Bi3TeS2 (space group P-3m1); HSE06 with spin-orbit coupling; difference between the direct and fundamental band gaps (HSE06+SOC) 0.03 eV; SOC-induced band gap narrowing (HSE06) -0.12 eV
BeTe (space group F-43m); HSE06 with spin-orbit coupling; difference between the direct and fundamental band gaps (HSE06+SOC) 1.76 eV; SOC-induced band gap narrowing (HSE06) 0.31 eV
CaMg4Se5 (space group I4/m); HSE06 with spin-orbit coupling; difference between the direct and fundamental band gaps (HSE06+SOC) 0.45 eV; SOC-induced band gap narrowing (HSE06) 0.12 eV
CuHgZnAlTe4 (space group I-4); HSE06 with spin-orbit coupling; difference between the direct and fundamental band gaps (HSE06+SOC) 0.00 eV; SOC-induced band gap narrowing (HSE06) 0.25 eV
Th7Sc3Pt7Au3Pb7Sn3 (space group R3m); HSE06 with spin-orbit coupling; difference between the direct and fundamental band gaps (HSE06+SOC) 0.11 eV; SOC-induced band gap narrowing (HSE06) 0.16 eV
SiSe (space group Cmc21); HSE06 with spin-orbit coupling; difference between the direct and fundamental band gaps (HSE06+SOC) 0.12 eV; SOC-induced band gap narrowing (HSE06) 0.01 eV
TlGaTe2 (space group I4/mcm); HSE06 with spin-orbit coupling; difference between the direct and fundamental band gaps (HSE06+SOC) 0.00 eV; SOC-induced band gap narrowing (HSE06) 0.20 eV
Na2BaPb2TeSe3 (space group R3m); HSE06 with spin-orbit coupling; difference between the direct and fundamental band gaps (HSE06+SOC) 0.04 eV; SOC-induced band gap narrowing (HSE06) 0.48 eV
KBiTe2 (space group R-3m); HSE06 with spin-orbit coupling; difference between the direct and fundamental band gaps (HSE06+SOC) 0.10 eV; SOC-induced band gap narrowing (HSE06) 0.84 eV
Ag2CdSnSeS3 (space group Cm); HSE06 with spin-orbit coupling; difference between the direct and fundamental band gaps (HSE06+SOC) 0.00 eV; SOC-induced band gap narrowing (HSE06) 0.01 eV
BiSbTeSe2 (space group R3m); HSE06 with spin-orbit coupling; difference between the direct and fundamental band gaps (HSE06+SOC) 0.00 eV; SOC-induced band gap narrowing (HSE06) 0.65 eV
Cu2CdSnTe2Se2 (space group Fmm2); HSE06 with spin-orbit coupling; difference between the direct and fundamental band gaps (HSE06+SOC) 0.00 eV; SOC-induced band gap narrowing (HSE06) 0.12 eV